Calculated properties

Q: What does PET-OMat-S (machine-learned potential) give for the (001) surface of Ge2Si (Cmcm) (6.6 Å film, hydrogen-capped)?
A: The surface energy γ relative to the bulk crystal and gas-phase H2 is 0.153 J m-2.

Q: What does WC give for a (110)-oriented zinc-blende Si0.5Ge0.5 surface (9.9 Å film, hydrogen-capped) (remark: doubtful: it includes the strain energy of another functional's geometry)?
A: The surface energy γ relative to the bulk crystal and gas-phase H2 is 0.251 J m-2.

Q: What does DFT-PBE give for a (110)-oriented alpha-Sn surface (6.9 Å film, hydrogen-capped) (remark: doubtful: it includes the strain energy of another functional's geometry)?
A: The surface energy γ relative to the bulk crystal and gas-phase H2 is 0.486 J m-2.

Q: What does PET-MAD-S 1.6 (machine-learned potential) give for a (11-20)-oriented trigonal ordered Sn0.25Si0.25Ge0.5 surface (P3m1) (4.1 Å film, hydrogen-capped)?
A: The surface energy γ relative to the bulk crystal and gas-phase H2 is 0.373 J m-2.

Q: What does DFT (LDA) give for the (001) surface of diamond cubic Si (Fd-3m) (12.3 Å film, hydrogen-capped)?
A: The surface energy γ relative to the bulk crystal and gas-phase H2 is 0.354 J m-2.

Task: estimate the MACE-MPA-0 (machine-learned potential) result for the (111) surface of diamond-cubic Ge (Fd-3m) (19.7 Å film, hydrogen-capped).
Answer: surface energy γ relative to the bulk crystal and gas-phase H2 0.289 J m-2

Q: What does PET-OMAD-S (machine-learned potential) give for a (010)-oriented monoclinic ordered Si0.75Ge0.25 surface (Cc) (13.5 Å film, hydrogen-capped)?
A: The surface energy γ relative to the bulk crystal and gas-phase H2 is 0.161 J m-2.

Task: estimate the DFT-PBEsol result for the (110) surface plane of diamond (C) (7.5 Å film, hydrogen-capped).
Answer: surface energy γ relative to the bulk crystal and gas-phase H2 -0.794 J m-2

Q: What does PET-OMAD-S (machine-learned potential) give for a (10-10)-oriented 2H-SiC surface (P63mc) (10.7 Å film, hydrogen-capped)?
A: The surface energy γ relative to the bulk crystal and gas-phase H2 is -0.027 J m-2.

Q: What does DFT-r2SCAN give for a (010)-oriented orthorhombic SnSi2Ge3 surface (Imm2) (18.2 Å film, hydrogen-capped)?
A: The surface energy γ relative to the bulk crystal and gas-phase H2 is 0.242 J m-2.

Q: What does MACE-MPA-0 (machine-learned potential) give for a (100)-oriented monoclinic ordered Sn0.2Ge0.8 surface (C2/m) (18.2 Å film, hydrogen-capped)?
A: The surface energy γ relative to the bulk crystal and gas-phase H2 is 0.387 J m-2.

Task: estimate the DFT-PBEsol result for a (010)-oriented orthorhombic Si3Ge2Sn surface (Imm2) (8.1 Å film, hydrogen-capped).
Answer: surface energy γ relative to the bulk crystal and gas-phase H2 0.246 J m-2

Task: estimate the SevenNet-0 (machine-learned potential) result for the (11-20) surface of SnSi3 (P3m1) (6.0 Å film, hydrogen-capped).
Answer: surface energy γ relative to the bulk crystal and gas-phase H2 0.045 J m-2

Task: estimate the DFT-PBE result for a (10-10)-oriented hexagonal ordered Sn0.5Ge0.5 surface (P63mc) (7.4 Å film, hydrogen-capped) (remark: doubtful: it includes the strain energy of another functional's geometry).
Answer: surface energy γ relative to the bulk crystal and gas-phase H2 0.387 J m-2

Q: What does PET-MAD-S 1.6 (machine-learned potential) give for the (010) surface of SnSi2 (Imm2) (12.4 Å film, hydrogen-capped)?
A: The surface energy γ relative to the bulk crystal and gas-phase H2 is 0.408 J m-2.

Task: estimate the DFT-r2SCAN result for a (10-10)-oriented wurtzite SnC surface (15.4 Å film, hydrogen-capped) (remark: doubtful: it includes the strain energy of another functional's geometry).
Answer: surface energy γ relative to the bulk crystal and gas-phase H2 -0.116 J m-2